According to GAM, tetragonal AlCo2Si (P4/mmm) (remark: without LO-TO splitting) has a highest zone-center phonon of 428 cm⁻¹.

At the GGA-PBEsol level, ZnSeF (C2) (+2.4% biaxial strain in the (001) plane, other dimensions held) (remark: without LO-TO splitting) shows a highest zone-center phonon of 491 cm⁻¹.